SrO2 (Cmcm), in the CaO2 lattice
functional: GGA-PBEsol
mean nearest-neighbor separation: 1.771 Å
average nearest-neighbor distance at the 8-coordinate Sr site: 2.390 Å

SrVNO2 (P4mm), on the lattice of SrNbNO2
functional: r²SCAN
mean nearest-neighbor separation: 1.970 Å
average nearest-neighbor distance at the 5-coordinate V site: 1.930 Å

CsRbSr2P2 (P4mm), in the CsRbSr2As2 lattice
functional: HSE
mean nearest-neighbor separation: 3.252 Å
average nearest-neighbor distance at the 5-coordinate P site: 3.190 Å

SrBi2O4 (C2/m), in the CaBi2O4 lattice
functional: r²SCAN
mean nearest-neighbor separation: 2.202 Å
average nearest-neighbor distance at the 6-coordinate Sr site: 2.448 Å

VTe2 (R3m), in the TaTe2 lattice
functional: r²SCAN+rVV10
mean nearest-neighbor separation: 2.730 Å
average nearest-neighbor distance at the 6-coordinate V site: 2.730 Å

RhIn6 (P4/mmm), on the lattice of NiIn6
functional: r²SCAN
mean nearest-neighbor separation: 2.843 Å
average nearest-neighbor distance at the 8-coordinate Rh site: 2.729 Å

LiTiNO (P-6m2), in the LiZrNO lattice
functional: r²SCAN
mean nearest-neighbor separation: 2.107 Å
average nearest-neighbor distance at the 5-coordinate Ti site: 2.110 Å

Cd2Zn3S3Se2 (Imm2), +3% biaxial strain in (010), no Poisson relaxation
functional: r²SCAN
mean nearest-neighbor separation: 2.471 Å
minimum distance from S to its nearest neighbors: 2.401 Å
first-shell S bond distance (max.): 2.587 Å